| Compound | Space group | System | Method | Remark | Result |
|---|---|---|---|---|---|
| Pt_6 cluster supported on a MoTe$_{2}$ monolayer | - | lowest form found, unreacted with the surface | DFT (PBEsol) | the same calculation in r2SCAN+rVV10 missed its lab check; rests on an intact structure that is metastable against reacting with the surface | energy released per atom when isolated adatoms aggregate into the cluster (positive if exothermic) 0.60 eV; energy to remove one atom from the cluster as an isolated adatom 0.75 eV; formation energy per atom relative to the bulk metal 1.82 eV; E_4 + E_2 − E$_{N}$ (adsorbed clusters, N the total number of atoms) 1.40 eV; E_3 + E_3 − E$_{N}$ (adsorbed clusters, N the total number of atoms) 1.74 eV |
| m-hafnium oxide | - | ($\mathrm{Ba_{Hf}}$ + $\mathrm{F_{i}}$) complex, charge 0, spin 1/2, about C1 symmetry, nucleus: F with 3 Hf at 2.17 to 2.66 Å, 2 O at 2.27 to 2.37 Å and 1 Ba at 2.40 Å, part of the defect, 3.02 Å from the atom with the most spin | PBEsol on HSE06 geometries | a lower, rearranged state exists; in a test radical the isotropic part was over 25% off the all-electron value | isotropic ¹⁹F hyperfine coupling constant -2.22 MHz; anisotropic ¹⁹F hyperfine constant b (A∥ = a + 2b) 2.06 MHz |
| pristine MgO (100) facet | - | surface Mg atom (bonded to 5 O, and to O of the adsorbate; 0.1 Å above the adsorbate-free surface's top heavy atom; one of 4 alike) beside intact adsorbed Si(OEt)4, coverage 0.71 per nm² | r2SCAN ΔSCF on r2SCAN+rVV10 geometries | its lab check passed, but had no case like this | magnesium 2p3/2 core-electron binding energy shift (ΔCEBE) from the same level in the substrate 0.61 eV; Mg 2p3/2 CLS in the initial-state approximation, relative to the substrate peak 0.46 eV; final-state contribution to the Mg 2p3/2 core-level shift relative to the substrate peak 0.15 eV |
| non-crystalline In-Zn oxide of metal composition In:Zn = 5:1 | - | O atom (bonded to 4 In; 2.75 Å from the defect) at interstitial H (charge -1; as a hydroxyl; nearest metals Zn at 2.2 Å, In at 2.3 Å, In at 2.6 Å, In at 2.8 Å and In at 3.4 Å) | HSE06 on r2SCAN geometries | such values missed their lab check; a learned potential made the glass; it may ionize in a larger cell; metals trap two of the electrons, and in HSE06 such forms are almost never as stable as charge +1 | ¹⁷O C_Q -2.24 MHz |
| non-crystalline In-Zn oxide of metal composition In:Zn = 1:2 | - | O atom (bonded to 2 In and 2 Zn; 3.98 Å from the defect) at interstitial H (charge -1; as a hydroxyl; nearest metals Zn at 2.3 Å, Zn at 2.5 Å, In at 2.6 Å, In at 2.6 Å and In at 2.8 Å) | r2SCAN meta-GGA | such values missed their lab check; a learned potential made the glass; it may ionize in a larger cell; metals trap two of the electrons, and in HSE06 such forms are almost never as stable as charge +1; includes a lasting rearrangement of the glass; the sign means little, as η is near 1 | ¹⁷O C_Q -1.37 MHz; quadrupole asymmetry parameter η 0.98 |
| Hf(OH)Cl$_{3}$ + H$_{2}$O → Hf(OH)$_{2}$Cl$_{2}$ + HCl (gas-phase protonolysis) | - | - | ωB97M-V//ωB97X-D3(BJ) | this method missed its lab check on transition metals' reaction enthalpies | H(products) − H(reactants) at 298 K 17.5 kJ mol⁻¹; Gibbs free energy change for the reaction at 100 °C and 1 bar 14.9 kJ mol⁻¹; Gibbs free energy change for the reaction at 200 °C and 1 bar 13.7 kJ mol⁻¹; Gibbs free energy change for the reaction at 300 °C and 1 bar 12.3 kJ mol⁻¹; Gibbs free energy change for the reaction at 400 °C and 1 bar 10.7 kJ mol⁻¹ |
| alpha-quartz silica | - | $\mathrm{B_{i}}$ center, net spin 0 μB at charge +1 and 1 μB at charge 0, in a metastable form at charge +1 | HSE06 hybrid DFT | one charge is never the lowest (negative U); such energies were too low in their lab check | vertical emission energy for recombination of a conduction band electron with the defect in charge state +1 1.45 eV; vertical defect-to-conduction-band transition energy, initial charge 0 4.69 eV; vertical transition energy for radiative hole capture, initial charge state 0 3.13 eV; vertical excitation energy from the VBM to the defect level, initial charge state +1 6.37 eV |
| H transfer to the surface, Mo((CH$_{3}$)$_{3}$CN)2(N(CH$_{3}$)$_{2}$)2* → Mo((CH$_{3}$)$_{3}$CN)2(CH$_{3}$NCH$_{2}$)(N(CH$_{3}$)$_{2}$)* + H*, on the (321) surface of molybdenum carrying 9.0 preadsorbed NH per nm² | - | 1.67 nm² cell | harmonic transition-state theory on RPBE//rev-vdW-DF2 | the layer rearranges into a higher form than its reference, and a lower one may exist; it may split as it lands; the search may have missed a lower arrangement of the layer; may be too fast, as any rise to the separated fragments isn't counted; the reactant is unbound in this method, so this means little | log10(k$_{f}$/s⁻¹) at 200 °C 10.4; log10(k$_{f}$/s⁻¹) at 300 °C 11.1; log10(k$_{f}$/s⁻¹) at 400 °C 11.7 |
| hydroxyl-covered monoclinic ZrO$_{2}$($\bar{1}$11) with 4.5 bridged OH groups per nm² | - | band of the bend of OH bonded to two Zr (the higher in wavenumber of 2 such; one mode per cell) at the reacting site before the step O-H* + O-HfCl3* → (O)2HfCl2* + HCl (earlier: HfCl4 binds at O-H and loses Cl as HCl), 1.3 nm² cell | DFT (PBEsol) | such values missed their lab check in r2SCAN+rVV10 | harmonic frequency 808 cm^-1 |
| complex of two neighboring C_S defects, one in each S plane, in free-standing single-layer 2H-MoS$_{2}$ | - | - | HSE06 hybrid DFT | a lower bound, as the guest's own compounds aren't counted; not checked against measurements | charge-neutral formation energy, Mo-rich limit, C from graphite 4.58 eV; charge-neutral formation energy, S-rich limit, C from graphite 7.50 eV |
| the reaction HI* → H* + I* on Ir(111) precovered with 2.5 Me-amd per nm² | - | 1.61 nm² cell, Me-amd: N,N'-dimethylacetamidinate | harmonic transition-state theory on RPBE//rev-vdW-DF2 | the saddle is mainly another motion than the bond's breaking | log10(k$_{f}$/s⁻¹) at 200 °C 10.6; log10(k$_{f}$/s⁻¹) at 300 °C 11.0; log10(k$_{f}$/s⁻¹) at 400 °C 11.3; log10 of the backward rate constant in site⁻¹ s⁻¹ at 300 °C and unit coverages -0.1 |
| wurtzite AlN | P63mc | B on Al's site next to Sc on Al's site, in its lowest form at each charge | HSE06 hybrid DFT | not checked against measurements | ε(0/-1) − E$_{VBM}$ at ΔV/V = -1.5% (hydrostatic) 5.527 eV; ε(0/-1) − E$_{VBM}$ at ΔV/V = +1.5% (hydrostatic) 5.445 eV; Fermi level above E$_{V}$ at which the stable charge state changes between 0 and -1, with -2% biaxial strain in the (001) plane 5.795 eV; Fermi level above E$_{V}$ at which the stable charge state changes between 0 and -1, with +2% biaxial strain in the (001) plane 5.148 eV; thermodynamic transition level (0/-1) relative to the valence band maximum, uniaxial stress along [100] giving -1% strain, energetically preferred orientation 5.539 eV; thermodynamic transition level (0/-1) relative to the valence band maximum, uniaxial stress along [100] giving +1% strain, energetically preferred orientation 5.417 eV |
| zinc-blende CdTe | F-43m | Os on Cd's site, net spin 1 μB at charge +1 and 2 μB at charge 0 | r2SCAN meta-GGA | the spin is unsure; such values missed their lab check | energy released on relaxing charge state +1 from the equilibrium geometry of charge state 0 to its own 0.22 eV; Huang–Rhys factor S for relaxation in charge state +1 from the geometry of charge state 0 34; effective phonon energy at charge +1, +1/0 configuration coordinate 6 meV; energy released on relaxing charge state 0 from the equilibrium geometry of charge state +1 to its own 0.21 eV; Huang–Rhys factor S for relaxation in charge state 0 from the geometry of charge state +1 32; effective phonon energy at charge 0, +1/0 configuration coordinate 6 meV |
| a single Au adatom on Nb(100) | - | - | r2SCAN+rVV10 | - | adatom–Nb bond length (shortest) at the lowest-barrier diffusion transition state 2.68 angstrom; vertical distance above the clean surface's outermost atom at the saddle of the minimum-barrier hop 2.26 angstrom; net atomic charge from Bader analysis at the saddle of the easiest hop -0.75 e; magnitude of the adatom's Hirshfeld spin moment at the transition state of the lowest-barrier hop 0.00 Bohr magnetons |
| amorphous InGaZnO_x (In/Ga/Zn molar ratio 3/1/1) | - | Ga atom (bonded to 5 O; 2.58 Å from the defect) at interstitial H (charge +1; as a hydroxyl; nearest metals Zn at 2.2 Å, In at 2.4 Å, In at 2.6 Å, Ga at 2.6 Å and In at 2.9 Å) | HSE06 on r2SCAN geometries | such values missed their lab check; a learned potential made the glass | ⁷¹Ga quadrupolar coupling constant C_Q -7.9 MHz |
| β-Ga$_{2}$O$_{3}$ (010) surface without adsorbates | - | C atom (bonded to O and Mo, and to O of the surface) of intact adsorbed Mo(CO)6, coverage 0.73 per nm² | r2SCAN ΔSCF on r2SCAN+rVV10 geometries | its lab check passed, but had no case like this; the surface is metastable, as it has a lower form; less sure, as electrons probably drifted into a level that the hole pulls down | C 1s binding energy (referenced to the vacuum level of the adsorbate-free surface, calibrated to one measured line) 293.85 eV |
| Hf$_{0.5}$Zr$_{0.5}$O$_{2}$:(Ca,Ta) in the polar Pca2₁ phase, on 3.12% and 6.25% of cation sites respectively | - | stress-free, one quasi-random Zr15Hf14Ta2CaO64 cell, single domain, axis 1 the long one and 3 along the polarization as counted from fluorite | DFT (PBEsol) | not checked against measurements | elastic tensor component C$_{11}$ 368 GPa; elastic tensor component C$_{22}$ 378 GPa; elastic tensor component C$_{33}$ 367 GPa; elastic tensor component C$_{23}$ 126 GPa; elastic tensor component C$_{13}$ 113 GPa; elastic tensor component C$_{12}$ 146 GPa |
| slab model of the orthorhombic Pca21 ZrO$_{2}$ (100) surface (free-standing, 6 cation layers) | - | polar axis c, 1×2 cell, bare, doped with 2 Lu for Zr and 1 O vacancy per 51 Å² cell, dopants in the middle layers | r2SCAN+rVV10 | not checked against measurements; the doped film is only metastable; the k-mesh can miss a band edge; 4f levels left out | ionisation energy on the higher-vacuum-level side 7.58 eV; ionisation energy I measured to the lower of the slab's two vacuum levels 7.30 eV; χ (face with higher E$_{vac}$) 3.84 eV; electron affinity relative to the lower of the film's two vacuum levels 3.55 eV; calculated band gap (counting any surface states) 3.74 eV |
| cubic silicon (Si) | Fd$\bar{3}$m | Ta substituting for Si at an undissociated screw dislocation, Burgers vector 1/2⟨110⟩, line along ⟨110⟩, core structure: glide set, reconstructed with a double period, one defect per 15.4 Å of line | dielectric-dependent r2SCAN hybrid on r2SCAN geometries | the same calculation in r2SCAN missed its lab check | defect–dislocation binding energy for q = 0, positive for attraction 1.55 eV |
| gaseous Ge(SiH3)3 | - | name: tris(silyl)germanium | binary-encounter-Bethe (BEB) theory on G0W0 levels//ωB97X-D3(BJ) | not checked against measurements | Maxwellian EII rate coefficient at kT_e = 2 eV 9.2e-16 m³/s; Maxwellian EII rate coefficient at kT_e = 3 eV 6.3e-15 m³/s; Maxwellian EII rate coefficient at kT_e = 5 eV 3.5e-14 m³/s; Maxwellian EII rate coefficient at kT_e = 10 eV 1.6e-13 m³/s |
| a shorted capacitor of tetragonal (P4mm) PbZr0.5Ti0.5O3 (001) between Cr(001) electrodes | - | 17 cation planes thick, ending in PbO, ordered alloy, bcc Cr strained to fit the film, abrupt single-domain model, planes counted from the interface that the polarization points away from | r2SCAN+rVV10 | not checked against measurements | average Bader charge of the cations in cation plane 13 1.40 e; average Bader charge of the cations in cation plane 14 2.45 e; average Bader charge of the cations in cation plane 15 1.39 e; average Bader charge of the cations in cation plane 16 2.43 e; average Bader charge of the cations in cation plane 17 0.53 e |
| pristine In$_{0.5}$Ga$_{0.5}$As (110) facet | - | surface As atom (bonded to 2 Ga and In, and to F of the adsorbate; 0.6 Å below the adsorbate-free surface's top heavy atom) beside reacted XeF2 (split into Xe (with no bond to the surface), F (on Ga) and F (on As)), coverage 0.69 per nm² | HSE06 ΔSCF on r2SCAN+rVV10 geometries | its lab check passed, but had no case like this; the alloy is an ordered stand-in; other products may be lower | arsenic 3d5/2 core-electron binding energy shift (ΔCEBE) from the same level in the substrate 1.47 eV |
| a free-standing (110) film of 4 cation layers cut from α-PbO2-type (Pbcn) TiO2 | - | indexed on a 4.5 × 5.5 × 4.9 Å cell, with 2 HF taken up on each face per 35 Å² cell | r2SCAN+rVV10 | not checked against measurements; sensitive to the arrangement of H | magnitude of the vacuum potential step across the slab 0.00 eV; ionization energy shift with respect to the bare film (referenced to the bulk band edge, average of both faces) 0.59 eV |
| clean GaAs(110) | - | reaction H2O(g) → OH* + H* (dissociative adsorption; OH goes to the Ga atom and H to the As atom) at two bonded surface atoms (bare Ga and bare As), 1.35 nm² cell | HSE06-D3(BJ)//r2SCAN+rVV10 | r2SCAN+rVV10 missed its lab check on barriers | E$_{a}$ (relative to the adsorbed state) 1.63 eV; apparent activation energy (TS relative to the separated reactants) 0.71 eV; barrier for the reverse reaction 0.66 eV |